Computed values

Crystal  Space group  System  Method  Remark  Result
Ir6MoSi6  #191  -  revPBE  -  magnetic moment 0.13 μB/atom
NaLiH2  P4/mmm  +2% biaxial strain in the (001) plane  GW (G₀W₀@PBE)  -  theoretical lowest direct bandgap 5.941 eV
La2YLuO6  #6  -1% uniaxial strain parallel to [001]  PBE  -  strain energy 0.178 meV/atom; axial stress under uniaxial loading (tensile positive) -0.561 GPa
TiOHCl  #25  (001) biaxial strain, ε = +0.8%  LDA  doubtful  V/N 11.3 Å³ per atom
ordered Na0.5Li0.5LaSe2  #123  -  PBE  -  B_0 50 GPa
BaSr2Sn3O9  P4/mmm  -  LDA  -  V/N 13.4 Å³ per atom
K3BrI2  #123  -  PBEsol  -  effective mass of electrons 0.31 m₀
IrCoSi2  Pmn21  -  PBEsol  -  N(E_F) 0.429 states/eV per atom